DFT results

Calculations on monoclinic ordered TlGaS1.5Se0.5 [Cm, no. 8] with vdW-DF-C09 (remark: doubtful: it includes the strain energy of another functional's geometry) yield a formation energy from the elements of -0.70 eV per atom. Calculations on triclinic SnTlAgCl5F [P1, no. 1] with DFT (PBEsol) yield a formation energy from the elements of -1.10 eV per atom.